Simulation summary

Task: estimate the DFT-HSE06 result for Ge substituting for Bi in Cu4BiP10 (R3m) (1 in 4).
Answer: substitution energy -0.4 eV

Task: estimate the PBE0 result for Rb2AuBi (Cmcm, #63).
Answer: calculated widest gap near the Fermi level 2.019 eV and calculated gap between filled and empty levels 2.019 eV